First-principles data

formula, space group, system, functional, remark, result
(001)-oriented cubic TaSn surface, P213, film 10.8 angstroms in thickness, r2SCAN meta-GGA, -, density of states within about 0.2 eV of the Fermi level 0.444 states/eV per atom
(100)-oriented tetragonal La2Ir2Pt2P3 surface, I-4m2, film 8.2 angstroms in thickness, SOGGA, -, density of states within about 0.2 eV of the Fermi level 0.539 states/eV per atom
orthorhombic Au4CuGa, Cmmm, -, vdW-DF3-opt2, -, density of states within about 0.2 eV of the Fermi level 0.308 states/eV per atom
NbPt, -, "slab model of the (100) surface, ca. 9 Å thick, outermost niobium exchanged for vanadium", DFT (PBEsol), -, density of states within about 0.2 eV of the Fermi level 1.141 states/eV per atom; spin polarisation near the Fermi level -16.87 %; largest spin moment on one atom 0.599 μB
Sc4ZrAg5, P4/mmm, "(110) surface, 7.1 Å film", r²SCAN+D3(BJ)-ATM, -, density of states within about 0.2 eV of the Fermi level 1.126 states/eV per atom
tetragonal InBi (indium monobismuthide), I4/m, "(110) surface plane, film 8.5 angstroms in thickness", DFT (PBEsol), doubtful, density of states within about 0.2 eV of the Fermi level 0.617 states/eV per atom
(110)-oriented tetragonal Ti4Al5 surface, I4/mmm, film 6.1 angstroms in thickness, HSE06 hybrid DFT, -, density of states within about 0.2 eV of the Fermi level 0.802 states/eV per atom
Y3RhPd2InSn2, Amm2, "(010) surface, 6.6 Å film", HSE06 hybrid DFT, doubtful, density of states within about 0.2 eV of the Fermi level 0.333 states/eV per atom
Hf5In3, -, "(110) film, about 11 Å thick ({100} on the underlying cubic axes), with Sn for the outermost In", WC, -, density of states within about 0.2 eV of the Fermi level 0.911 states/eV per atom
tetragonal SrPd2GaSn, P4/nmm, -, r2SCAN meta-GGA, -, density of states within about 0.2 eV of the Fermi level 0.541 states/eV per atom
(11-20)-oriented rhombohedral YRh2PdGa4 surface, R-3m, film 10.5 angstroms in thickness, DFT (PBEsol), -, density of states within about 0.2 eV of the Fermi level 0.533 states/eV per atom
(10-10)-oriented hexagonal YScIr surface, P-62m, film 6.1 angstroms in thickness, vdW-DF-C09, -, density of states within about 0.2 eV of the Fermi level 1.190 states/eV per atom